Computed values

1. diamond cubic silicon (space group Fd3̄m), vacancy-assisted diffusion of substitutional Ga on Si sites, path: the lowest for long-range travel, charge -1: DFT-r2SCAN (remark: it may have changed its form; this method missed its lab check) minimum hopping barrier among orientations at ε_biaxial = -2% in the (001) plane 1.021 eV
2. delta-titanium mononitride, vacancy-assisted diffusion of substitutional W on Ti sites, path: the lowest for long-range travel: DFT-PBEsol (remark: a rival form or path lies close; it may have changed its form; not checked against measurements) minimum hopping barrier among orientations at ε_biaxial = -2% in the (001) plane 4.743 eV